Simulation summary

r2SCAN + SOC gives KNaB2Cl8 (space group R-3) a valence spin splitting of 0.00 meV, a valence spin splitting coefficient α of 0.00 eV Å, a conduction spin splitting of 0.00 meV and a conduction spin splitting coefficient α of 0.00 eV Å.